First-principles data

a-SiO2 with a low mass density, one triplet O2 molecule, at the critical doorway of a single cell, a ring made of 9 Si and 9 O, centred 2.63 Å from the nearest atom in the unperturbed glass structure, O–O closest approach of 2.74 Å by r2SCAN on r2SCAN+rVV10 geometries (remark: not checked against measurements; the glass is a bond-switching model; the search can miss sites where the gas takes an electron or reacts) → activation energy of permeability (peak of the lowest-barrier path across the glass, gas-phase reference) 0.05 eV, energy barrier for diffusion along the easiest path through the glass (highest point minus lowest-energy site) 0.14 eV
a-TiO2, one He atom, single-cell bottleneck in a ring containing 5 titanium and 5 oxygen atoms, center-to-nearest-atom distance 1.73 Å in the pristine glass, closest approach 2.04 Å between He and O by rev-vdW-DF2 on r2SCAN+rVV10 geometries (remark: not checked against measurements; a learned potential made the glass) → activation energy of permeability (peak of the lowest-barrier path across the glass, gas-phase reference) 1.28 eV, energy barrier for diffusion along the easiest path through the glass (highest point minus lowest-energy site) 1.12 eV
hydrogenated amorphous silicon nitride (SiN:H) with 20% H (modelled as Si44N62H26), one Ne atom by PBE0-D3(BJ) on r2SCAN+rVV10 geometries (remark: not checked against measurements; the glass is a bond-switching model; in some cells the barrier is only a lower bound for its path, or the top is approximate, as no saddle converged) → overall permeation barrier along the optimal minimum-energy path (MEP) through the glass, referenced to the isolated gas species (5-cell median) 1.24 eV, median diffusion barrier over 5 cells (highest point on the lowest-barrier path through the glass, relative to the lowest-energy site) 1.15 eV
a-HfO2, one Ne atom, single-cell bottleneck in a ring containing 5 hafnium and 5 oxygen atoms, center-to-nearest-atom distance 0.82 Å in the pristine glass, closest approach 2.18 Å between Ne and O by r2SCAN on r2SCAN+rVV10 geometries (remark: not checked against measurements; a learned potential made the glass; bonds of the glass change) → activation energy of permeability (peak of the lowest-barrier path across the glass, gas-phase reference) 2.18 eV, energy barrier for diffusion along the easiest path through the glass (highest point minus lowest-energy site) 1.71 eV
amorphous organosilicate dielectric (SiCOH) averaging 0.33 methyl groups per silicon atom (simulated as Si30C10O55H30), one CH4 molecule, diffusion bottleneck in a single cell, its center 1.69 Å from the closest atom of the guest-free glass, closest contact d(H···H) = 1.99 Å by PBE0-D3(BJ) on r2SCAN+rVV10 geometries (remark: not checked against measurements; the glass is a bond-switching model; a lower path may be missing) → activation energy of permeability (peak of the lowest-barrier path across the glass, gas-phase reference) 0.57 eV, energy barrier for diffusion along the easiest path through the glass (highest point minus lowest-energy site) 0.92 eV
porous organosilicate glass (SiCOH) with a CH3:Si ratio of 2:3 (Si27C18O45H54 model), one NH3 molecule, diffusion bottleneck in a single cell, its center 2.45 Å from the closest atom of the guest-free glass, closest contact d(H···H) = 2.29 Å by rev-vdW-DF2 on r2SCAN+rVV10 geometries (remark: not checked against measurements; the glass is a bond-switching model; the top is approximate, as no saddle converged) → activation energy of permeability (peak of the lowest-barrier path across the glass, gas-phase reference) -0.22 eV, energy barrier for diffusion along the easiest path through the glass (highest point minus lowest-energy site) 0.21 eV
hydrogenated amorphous SiCN with 39 atomic percent hydrogen (simulated as Si36N22C28H54), one H2 molecule, diffusion bottleneck in a single cell, its center 1.96 Å from the closest atom of the guest-free glass, closest contact d(H···H) = 1.84 Å by r2SCAN+rVV10 (remark: not checked against measurements; the glass is a bond-switching model) → activation energy of permeability (peak of the lowest-barrier path across the glass, gas-phase reference) 0.14 eV, energy barrier for diffusion along the easiest path through the glass (highest point minus lowest-energy site) 0.26 eV, ΔZPE (permeation barrier) 0.08 eV
a-Si4O5N2, one H2 molecule, at the migration bottleneck of one glass model, inside a ring with 7 Si, 3 N and 4 O members, centred 2.16 Å from the nearest atom before gas insertion, tightest contact 2.17 Å from guest H to host O by PBE0-D3(BJ) on r2SCAN+rVV10 geometries (remark: not checked against measurements; a learned potential made the glass; the top is approximate, as no saddle converged) → activation energy of permeability (peak of the lowest-barrier path across the glass, gas-phase reference) 0.60 eV, energy barrier for diffusion along the easiest path through the glass (highest point minus lowest-energy site) 0.74 eV
fluorine-doped silicate glass (SiOF) with 7 at% F (Si36F8O68 supercell), one H2 molecule, single-cell bottleneck in a ring containing 11 silicon and 11 oxygen atoms, center-to-nearest-atom distance 2.19 Å in the pristine glass, closest approach 2.29 Å between H and O by PBE0-D3(BJ) on r2SCAN+rVV10 geometries (remark: not checked against measurements; the glass is a bond-switching model) → activation energy of permeability (peak of the lowest-barrier path across the glass, gas-phase reference) 0.19 eV, energy barrier for diffusion along the easiest path through the glass (highest point minus lowest-energy site) 0.33 eV
amorphous Si40O70 cell representing SiOₓ at x = 1.75, one Ar atom, single-cell bottleneck in a ring containing 7 silicon and 7 oxygen atoms, center-to-nearest-atom distance 1.96 Å in the pristine glass, closest approach 2.60 Å between Ar and O by rev-vdW-DF2 on r2SCAN+rVV10 geometries (remark: not checked against measurements; the glass is a bond-switching model) → activation energy of permeability (peak of the lowest-barrier path across the glass, gas-phase reference) 1.19 eV, energy barrier for diffusion along the easiest path through the glass (highest point minus lowest-energy site) 1.47 eV
amorphous Si44O66 cell representing SiOₓ at x = 1.5, one H2O molecule, single-cell bottleneck in a ring containing 6 silicon and 6 oxygen atoms, center-to-nearest-atom distance 2.13 Å in the pristine glass, closest approach 1.79 Å between H and O by r2SCAN on r2SCAN+rVV10 geometries (remark: not checked against measurements; the glass is a bond-switching model) → activation energy of permeability (peak of the lowest-barrier path across the glass, gas-phase reference) 0.86 eV, energy barrier for diffusion along the easiest path through the glass (highest point minus lowest-energy site) 1.32 eV
BPSG (Si28B6P4O75 model, Si:B:P = 14:3:2), one HF molecule, at the migration bottleneck of one glass model, centred 2.22 Å from the nearest atom before gas insertion, tightest contact 2.35 Å from guest H to host O by PBE0-D3(BJ) on r2SCAN+rVV10 geometries (remark: not checked against measurements; the glass is a bond-switching model; for the intact gas, which may also react with the glass) → activation energy of permeability (peak of the lowest-barrier path across the glass, gas-phase reference) 0.00 eV, energy barrier for diffusion along the easiest path through the glass (highest point minus lowest-energy site) 0.55 eV